First-principles data

## Li<sub>2</sub>MnCoAs<sub>2</sub> in No. 115, -2.4% biaxial strain in the (001) plane
MACE-MPA-0 (machine-learned potential) results
energy relative to the unstrained cell: 8.072 meV/atom
mean in-plane stress, positive in tension: -3.791 GPa

## TaNbO<sub>5</sub> in No. 6, -1.5% uniaxial strain along [100]
GGA-PBE results
energy relative to the unstrained cell: 2.394 meV/atom
uniaxial stress, positive in tension: -3.448 GPa

## AuCuSn<sub>2</sub> in No. 156, +2% uniaxial strain along [0001]
PET-OMat-S (machine-learned potential) results
energy relative to the unstrained cell: 2.240 meV/atom
uniaxial stress, positive in tension: 1.563 GPa

## ordered Zr<sub>0.5</sub>Ti<sub>0.5</sub>O<sub>2</sub> in No. 119, +4.5% biaxial strain in the (001) plane, other dimensions held
GGA-PBE results
energy relative to the unstrained cell: 59.79 meV/atom
mean in-plane stress, positive in tension: 14.71 GPa

## SrCaTi2O6 in I-42m, -3.6% biaxial strain in the (001) plane
MACE-MPA-0 (machine-learned potential) results
energy relative to the unstrained cell: 30.04 meV/atom
mean in-plane stress, positive in tension: -11.73 GPa

## ordered ZnSn<sub>0.5</sub>Si<sub>0.5</sub>O<sub>3</sub> in No. 146, +2% biaxial strain in the (0001) plane
rigid-ion Morse (force field) results
energy relative to the unstrained cell: 10.39 meV/atom
mean in-plane stress, positive in tension: 7.922 GPa

## Ge5SiN8 in I-4, +3% biaxial strain in the (001) plane
MACE-MPA-0+D3(BJ) (machine-learned potential) results
energy relative to the unstrained cell: 16.91 meV/atom
mean in-plane stress, positive in tension: 8.150 GPa

## A15 Nb<sub>3</sub>Ga in No. 223, +3% uniaxial strain along [001]
PET-OMAD-S (machine-learned potential) results
energy relative to the unstrained cell: 7.472 meV/atom
uniaxial stress, positive in tension: 4.572 GPa

## ordered PbHf<sub>0.5</sub>Ti<sub>0.5</sub>O<sub>3</sub> in No. 25, -1% biaxial strain in the (100) plane
GGA-PBEsol results
energy relative to the unstrained cell: 2.321 meV/atom
mean in-plane stress, positive in tension: -2.559 GPa

## Si<sub>2</sub>CGe in No. 122, +2% biaxial strain in the (001) plane
r2SCAN meta-GGA results
remark: doubtful
energy relative to the unstrained cell: 9.099 meV/atom

## Sb<sub>2</sub>Se<sub>2</sub>Te in No. 166, +3% biaxial strain in the (0001) plane
PBE+D3(BJ) results
energy relative to the unstrained cell: 11.88 meV/atom
mean in-plane stress, positive in tension: 2.214 GPa

## 2H-SiC in P63mc, +2.4% uniaxial strain along [1-100]
PET-MAD-S 1.6 (machine-learned potential) results
energy relative to the unstrained cell: 7.952 meV/atom
uniaxial stress, positive in tension: 10.20 GPa